Calculated properties

PbBr4 (plumbic bromide) (C2/c, monoclinic), at a pressure of 8 GPa
functional: HSE06+D3
calculated lowest direct bandgap: 1.782 eV
directional harmonic mean hole mass ⟨1/mh*⟩⁻¹: 0.506 m₀

TaReTe4 (Pmma)
functional: rev-vdW-DF2
ρ: 9.371 g/cc
average nearest-neighbor distance: 2.727 angstrom
a-axis length: 14.15 angstrom
unit cell dimension b: 3.574 angstrom
lattice constant c: 6.149 angstrom

AgPd4Mo (Pmmm, orthorhombic), ε_biax = +1.2% in the (010) plane
functional: optPBE-vdW
calculated E_gap: 0.00 eV

Sn5Co4Fe (P4/mmm, tetragonal), in the FeCo4Al5 lattice
functional: PBEsol
average nearest-neighbor distance: 2.444 angstrom
average nearest-neighbor distance at the 8-coordinate Sn site: 2.447 angstrom

W3Cr3Ge2 (R32, rhombohedral)
functional: PBEsol
lowest ω_opt(Γ) (< 0 if imaginary): 129.3 cm-1

Pt2Re2Se5Te3 (P3m1, trigonal)
functional: rVV10
magnetic moment: 0.20 μB per atom

Al2Pd2FeMnTi2 (P-4m2, tetragonal)
functional: LDA
N(E) within ~0.2 eV of EF: 0.594 states/eV per atom
spin polarisation near the Fermi level: 5.12 %
highest spin moment of any atom: 0.292 μB

Zn2Sb2O7 (C2/m, monoclinic)
functional: PBEsol
atomic volume: 14.4 Å³ per atom